We ran DFT (r2SCAN) on V_O near the amorphous-Al2O3/ZnO(11-20) interface (3.9 Å into the ZnO from interface 2, at a site bonded to 4 Zn, Fermi level at the VBM of ZnO, against O2 molecules) (remark: one site in one model; not checked against measurements) and found that its defect formation energy in charge state +2 is 2.72 eV, its defect formation energy in charge state +1 is 3.67 eV and its defect formation energy in charge state 0 is 4.10 eV. When a free-standing (101) film of 8 cation layers cut from polar orthorhombic (Pca21) Hf0.5Zr0.5O2 (polar axis c, Hf and Zr in alternate planes, at +1.5% biaxial strain, with 1 × (OH⁻ added on the positive face and H⁺ added on the negative face) per 38 Å² cell) is calculated with r²SCAN on r²SCAN+rVV10 geometries (remark: not checked against measurements; sensitive to the arrangement of H), the E_vac at the face with positive polarisation charge referenced to E_vac at the face with negative polarisation charge is 1.53 eV. We ran DFT (r2SCAN) on Ta segregated at the Σ9 (221)[1-10] symmetric tilt grain boundary in fcc Ir (solute swapped for an Ir atom 1.7 Å from the plane of the boundary, one per 0.89 nm² of boundary area) (remark: this method missed its lab check) and found that its ΔE_seg (bulk Ir substitutional reference, negative = exothermic segregation) is 0.11 eV. When an In atom (bonded to 5 O; 3.82 Å from the defect) at an O vacancy holding two H (charge 0; as two H on metals; the missing O was bonded to 1 In, 1 Ga and 2 Zn; nearest metals Zn at 1.9 Å, Zn at 2.0 Å, In at 2.2 Å, Ga at 2.3 Å and Ga at 3.6 Å) in amorphous multicomponent oxide with In, Ga and Zn cations in a mole ratio of 1:4:1 is calculated with LAK on r²SCAN geometries (remark: such values missed their lab check, which had only other elements; a learned potential made the glass; includes a lasting rearrangement of the glass), the nuclear quadrupole interaction constant C_Q(¹¹⁵In) is 116 MHz. When the reaction acac* + H2O2* → Hacac* + OOH* on Ni(111) (Hacac: acetylacetone (enol), acac: acetylacetonate) is calculated with harmonic transition-state theory on r²SCAN+rVV10//rev-vdW-DF2 (remark: the same calculation in rev-vdW-DF2 missed its lab check on barriers; only an estimate, as no saddle converged; a reactant or product has no intact minimum), the common logarithm of the rate constant of the forward reaction in s⁻¹ per site, at 200 °C and unit coverages is 7.4, the common logarithm of the rate constant of the forward reaction in s⁻¹ per site, at 300 °C and unit coverages is 8.1 and the common logarithm of the rate constant of the forward reaction in s⁻¹ per site, at 400 °C and unit coverages is 8.6. We ran LAK on r²SCAN geometries on Ge-doped InGaZnO4 (R3m, 4% of Ga sites, 4.9×10²⁰ cm⁻³) (Ga and Zn on separate crystal planes, periodically arranged neutral dopants, cell fixed to the undoped r2SCAN one, spin-orbit interaction omitted) (remark: not checked against measurements) and found that its calculated host bandgap before doping is 1.980 eV. We ran PBEsol ΔSCF on r²SCAN+rVV10 geometries on a surface Cu atom (bonded to O, and to Cl of the adsorbate; 0.7 Å below the adsorbate-free surface's top heavy atom) beside reacted SiHCl3 (split into Cl2HSi (on Cu and O) and Cl (on Cu)) on bare Cu2O(111) (coverage 0.81 per nm²) (remark: its lab check passed, but had no case like this; another termination may be more stable; the surface is metastable, as it has a lower form; includes a rearrangement of the slab; its calibration, in a metal, may not carry over; other products may be lower; less sure for a transition metal in a compound) and found that its binding energy Eb of the copper 2p3/2 level with respect to the vacuum level of the surface without adsorbates (calibrated to one measured line) is 937.71 eV. When Na on Al's site in wurtzite AlN (space group P63mc) (charge 0, spin 1, about Cs symmetry, nucleus: N with 3 Al at 1.88 to 1.91 Å and 1 Na at 2.21 Å, with the most spin, mean of 2 alike) is calculated with r²SCAN on HSE06 geometries, the ¹⁴N quadrupole coupling constant e²qQ/h is 4.81 MHz and the local spin population from Voronoi analysis is 0.699 electrons. When H2O* → OH* + H* on Cp-precovered Rh(211) (1.7 Cp/nm²) (surface cell area 1.78 nm²) is calculated with r²SCAN+rVV10//rev-vdW-DF2 (remark: the same calculation in rev-vdW-DF2 missed its lab check on clean surfaces' barriers; the search may have missed a lower arrangement of the layer; the slab's lower magnetic state isn't used), the Ea from the adsorbed reactant is 0.75 eV and the transition-state energy relative to the separately adsorbed products is 1.36 eV. When an ordered monolayer of the amine C12H27N (R-NH2 → RNH2*, R = dodecyl) on unmodified MgO (100) surface (surface density 3.25 molecules per nm², 2 in each cell) is calculated with optB88-vdW on rev-vdW-DF2 geometries (remark: this kind of calculation missed its lab check; such changes were mostly too negative), the ΔΦ (vacuum level shift, no band bending) is -1.39 eV. We ran PW6B95-D3(BJ)//ωB97X-D3(BJ) on the gas-phase silylation WH2Cp2 + Si2Cl6 → WH(SiCl3)Cp2 + SiHCl3 (remark: not checked against measurements) and found that its molar reaction enthalpy ΔrH at T = 298 K is -90.5 kJ/mol. When N-site C in sinoite (disilicon dinitride oxide) (spin state with total moment 1 μB for defect charge 0 and 0 μB for defect charge -1) is calculated with DFT (r2SCAN) (remark: from an extrapolated curve; such barriers missed their lab check, and real ones can be far lower), the Eb,p (classical, CC diagram, q = -1 before capture) is 0.42 eV. When the protolysis of Rh(EtCp)(CO)2 with HCl in the gas phase, yielding RhCl(CO)2 + EtCpH (EtCpH: 1-ethylcyclopentadiene) is calculated with ωB97X-D3(BJ), the first reactant's reacting Rh–C bond length is 2.22 Å, the Rh–C Mayer bond order in the first reactant (reacting bond) is 1.67, the Rh Hirshfeld charge (first reactant) is 0.21 e, the R_H–Cl (reacting bond in reactant 2) is 1.28 Å and the Mayer bond order (MBO) of the reactive H–Cl bond in the second reactant is 0.99. When Ru substituting for Al at the coincidence interface of Al3Sc(111) with two sheets of graphene (substituting for Al 2.4 Å from the interface plane, one solute atom per 0.87 nm², matched at 3:16 surface cells, rotated by 30°, graphene strained by 1.8% and 1.8%) is calculated with r²SCAN+rVV10 (remark: not checked against measurements; an idealized interface, with no sites tried inside the graphene; an atom of the other material was displaced; the solute relaxes over 1 Å off that site), the segregation energy E_seg (zero: solute substituting in bulk Al3Sc, negative: bound) is 0.08 eV. When the band of the Si-O stretch of OH bonded to Si (the higher in wavenumber of 2 such; one mode per cell) at the reacting site after the step O-Hf(C5H5)2Cl* + H2O → O-Hf(C5H5)2(OH)* + HCl (earlier: HfCp2Cl2 binds at O-H and loses Cl as HCl) on α-cristobalite SiO2(101) slab bearing 4.9 single silanols (≡Si-OH) per square nanometer of surface (cell area 1.6 nm²) is calculated with DFT (PBEsol) (remark: another conformer than in r2SCAN+rVV10; the product may have lower forms), the mean bond length ⟨r⟩ of the stretching bonds is 1.607 Å. We ran r²SCAN molecular dynamics on the recoil ejection of Hf from the surface of initially bare amorphous HfO2, with O replaced by 2 F at 0.8 per nm² (kick along the outward normal to the Hf atom, which has 5 Hf-O and 1 Hf-F bonds to the surface and lies 1.08 Å below the highest atom, 1.19 nm² cell at 0 K, one trajectory after a recoil of 19.77 eV, the departing fragment being the kicked atoms with any ligands that hung on them, less any that have broken away) (remark: a learned potential made the glass) and found that its peak retarding force on the leaving fragment is 9.99 eV/Å and its rise of the departing fragment at the greatest force is 2.89 Å.